DFT results

| Compound | Case | Functional | Net spin on all the Na atoms [electrons] | Net spin on all the O atoms [electrons] | Net spin on all the Si atoms [electrons] | Net spin on all the Sn atoms [electrons] |
|---|---|---|---|---|---|---|
| low quartz (silica) | tin–sodium complex (Sn_{Si}–Naᵢ), defect charge 0, electron spin 1/2, point symmetry ~C1 | HSE06 | 0.00 | 0.49 | 0.01 | 0.50 |